First-principles data

Within EAM (force field), Co2PtCu4 [R3m] (-1.2% biaxial strain in the (0001) plane) is found to have a volume per atom of 11.8 Å³ per atom.
D03 triiron aluminide was studied in SevenNet-0 (machine-learned potential), where its minimum optical phonon frequency ω$_{min}$ at the Γ point (imaginary modes negative) equals 146.9 1/cm.
Within DFT (PBE), Ti3Fe5B2 [P4/mbm] is found to have a net spin moment of 0.10 μB per atom.
In2AlAs3 [P3m1] was studied in PBE+D3(BJ), where its volume per atom equals 26.8 Å³ per atom.
Within DFT (PBEsol), HfN$_{2}$Ti [P4/mmm, No. 123] is found to have a unit-cell edge length a of 3.094 angstrom, a c of 4.366 angstrom, a volumetric mass density of 10.11 g cm⁻³, an avg. NN distance r$_{NN}$ of 2.183 angstrom, a d$_{min}$(Ti–first shell) of 2.183 angstrom and a d$_{max}$ from Ti to its first coordination shell of 2.188 angstrom.
MoTe$_{4}$W [Pmma, No. 51] (+0.5% strain applied along the [001] axis) was studied in rVV10 (remark: without LO-TO splitting), where its highest Γ-point phonon frequency equals 265 1/cm.
Within rev-vdW-DF2, S$_{2}$Se$_{2}$SnZr [P3m1, No. 156] is found to have an E$_{f}$ of -0.98 eV atom⁻¹.
Within PBE0@PBE, GeO$_{2}$Zn [P4mm, No. 99] is found to have a computed band gap of 3.06 eV.
Within HSE06@PBE, Mg4SnSiO8 [P3m1] is found to have a computed band gap of 4.79 eV.
Pt$_{3}$SSe$_{7}$Sn [P3m1, No. 156] (+1.6% isotropic strain within the (0001) plane) was studied in GFN1-xTB (tight binding), where its average DOS within approximately ±0.4 eV of the Fermi level equals 0.421 states/eV per atom, its total energy per atom referenced to zero strain equals 1.550 meV/atom and its average in-plane stress (σ$_{xx}$ + σ$_{yy}$)/2 (tensile > 0) equals 0.962 GPa.
NaNbO$_{3}$ (sodium niobate) [R3m, No. 160] was studied in PET-MAD-S 1.6 (machine-learned potential) (remark: without LO-TO splitting), where its highest Γ-point phonon frequency equals 615 1/cm.
Within DFT (PBEsol), BiNaO$_{7}$V$_{2}$ [C2, No. 5] is found to have an E$_{f}$ of -2.16 eV atom⁻¹.